Computed values

crystal; system; method; remark; in vacuo electronic energy contribution to the free energy of activation at 25 °C [kJ/mol]; implicit solvation term in ΔG‡ (25 °C) [kJ/mol]; ZPE contribution to ΔG‡ at 25 °C [kJ/mol]; ΔH‡_thermal (25 °C, excl. ZPE) [kJ/mol]; −TΔS‡ at 25 °C [kJ/mol]
Ge–H cleavage of GeH(GeH3)2-H by NH2O⁻ (germanium cluster model, aqueous); 3 extra explicit H2O, [etchant] = 1 M, associative pathway; ωB97M-V/SMD//B3LYP-D4; "this method missed its lab check; ωB97M-V's barriers for Ge and SiGe are far above those from measured etch rates"; 37.8; 39.4; -7.1; 2.1; 49.0
aqueous Ti(OH)3-OTi(OH)3 + F⁻ reaction (Ti–O cleavage, TiO2 cluster model); +1 explicit H₂O, etchant 1 mol/L, metal coordinates the incoming group first; ωB97M-V/SMD//B3LYP-D4; "this method missed its lab check; the metal has fewer neighbors than in many solids, so may react far more easily than its film; the metal may hold too few waters; with so few waters the barrier may be far off; ωB97M-V's barriers on metals are below measured ones; forms with a further bridge, which can be much lower, were left out"; 48.6; -5.2; -4.8; -2.4; 5.6
Ti(OH)3-OTi(OH)3 + H2C2O4 Ti-O bond-cleavage step in water, on a cluster model of TiO2; microsolvated by 3 extra waters, 1 mol/L etchant, metal binds the entering ligand first; ωB97M-V/SMD//B3LYP-D4; "this method missed its lab check; the metal has fewer neighbors than in many solids, so may react far more easily than its film; the metal may hold too few waters; ωB97M-V's barriers on metals are below measured ones; forms with a further bridge, which can be much lower, were left out"; 62.3; -12.5; -0.2; -1.4; 2.8
water attack on cluster-modeled In2O3 (In(OH)F(H2O)-OIn(OH)2(H2O)) with In-O bond rupture in aqueous solution; hydrolysis pathway, in pure water, 3 extra water molecules treated explicitly; ωB97M-V/SMD//B3LYP-D4; "this method missed its lab check; the metal has fewer neighbors than in many solids, so may react far more easily than its film; the metal may hold too few waters; ωB97M-V's barriers on metals are below measured ones; forms with a further bridge, which can be much lower, were left out"; 34.8; 0.0; -0.3; -3.7; 7.0